When Ni3Al4 (C2/m) (-0.8% uniaxial strain along [100]) is calculated with EAM (force field), the E(ε) − E(0) is 0.370 meV per atom and the stress along the uniaxial loading direction (positive for tension) is -1.024 GPa.
When ruthenium monosilicide (RuSi) (P6_3/mmc) (initial structure: wurtzite) is calculated with DFT-PBE (remark: doubtful: it includes the strain energy of another functional's geometry), the ΔE relative to P213 is 596.2 meV per atom.
When ScCu (Pm-3m) (using the YCu cell parameters) is calculated with DFT-PBEsol, the calculated band gap is 0.00 eV. As measured, unstrained ScCu (CsCl type, Pm-3m) has a band gap of 0 eV (a metal, no gap).
When ZrMoS5 (I4mm) (at 4 GPa) is calculated with GFN1-xTB (tight binding), the V/N is 23.3 Å3/atom.
When SiSn (P6_3/mmc) is calculated with MS2, the density of states at the Fermi energy is 0.502 states/eV per atom and the average band velocity magnitude at E_F is 9.858 10⁵ m/s.
When Sm4Ni9Ge2Si3 (R-3m) is calculated with DFT-PBE, the V/N is 15.3 Å3/atom.
When SrAgAs (P6_3/mmc) is calculated with DFT (LDA), the frequency of the lowest Γ-point optical mode (negative values denote imaginary frequencies) is 46.28 cm-1.
When LuMn6Sn4Ge2 (P6/mmm) is calculated with DFT-PBE, the average DOS within approximately ±0.4 eV of the Fermi level is 0.553 states/eV per atom, the spin polarization near the Fermi level is -12.18 % and the highest spin moment of any atom is 2.140 μ_B.
We ran LAK on wurtzite gallium arsenide (P6_3mc) and found that its formation energy per atom is -0.47 eV atom⁻¹. Measurements on GaAs (F-43m) find a formation enthalpy of -17 kcal/mol, or -0.369 eV/atom (298 K).
We ran SevenNet-l3i5 (machine-learned potential) on Zr2NbSiO8 (Cmmm) and found that its frequency of the lowest Γ-point optical mode (negative values denote imaginary frequencies) is 67.24 cm-1.
When WMoN (R3m) (using the TaMoN cell parameters) is calculated with DFT-r2SCAN, the average DOS within approximately ±0.2 eV of the Fermi level is 0.559 states/eV per atom and the average band velocity magnitude at E_F is 3.813 10⁵ m/s.
We ran PET-OMat-S (machine-learned potential) on FeB-type titanium monosilicide (Pnma) (uniaxially strained by -3.6% along [100]) and found that its V/N is 14.7 Å3/atom.
We ran MEAM (force field) on wurtzite AlN (P63mc) (+1.2% uniaxial strain along [11-20]) and found that its E(ε) − E(0) is 0.754 meV per atom and its stress along the uniaxial loading direction (positive for tension) is 1.616 GPa.
We ran WC on K2NaGaAs2 (Ibam) (-3% biaxial strain in the (001) plane) (remark: doubtful) and found that its hole conductivity effective mass (directional harmonic mean) is 0.384 m_e.
When IrBi2 (P21/c) is calculated with DFT-r2SCAN, the V/N is 25.1 Å3/atom.
When Cu3PAs (Pmm2) is calculated with WC, the average DOS within approximately ±0.2 eV of the Fermi level is 0.482 states/eV per atom.
When MoRuSi (F-43m) is calculated with DFT-PBE, the V/N is 16.3 Å3/atom.
When CuPt-ordered InGaSb2 (biaxially strained by +1.2% in the (0001) plane) is calculated with DFT-PBE, the frequency of the lowest Γ-point optical mode (negative values denote imaginary frequencies) is 36.76 cm-1.
When RbGaSiO4 (P6_3) is calculated with MACE-MPA-0 (machine-learned potential), the frequency of the lowest Γ-point optical mode (negative values denote imaginary frequencies) is 60.02 cm-1.
We ran DFT-PBEsol on CrH2 (Fm-3m) (remark: not the ground state) and found that its magnetization M is 0.22 μ_B/atom.
We ran MACE-MPA-0 (machine-learned potential) on SnGe3 (R3m) (uniaxially strained by -0.5% along [11-20]) and found that its E(ε) − E(0) is 0.149 meV per atom and its stress along the uniaxial loading direction (positive for tension) is -0.364 GPa.
We ran DFT-PBE on GeSi5N8 (Pm) and found that its hole conductivity effective mass (directional harmonic mean) is 1.103 m_e.
When Sr2ZrSnO6 (I4/m) ((100) in-plane biaxial strain of +1.5%, no out-of-plane cell relaxation) is calculated with DFT-PBEsol, the average nearest-neighbor distance ⟨d_NN⟩ is 2.192 Å, the smallest first-neighbour distance of zirconium is 2.088 Å and the first-shell Zr bond distance (max.) is 2.099 Å.
We ran rSCAN on AuAsSSe (R3m) (at 3 GPa) and found that its hole conductivity effective mass (directional harmonic mean) is 0.498 m_e.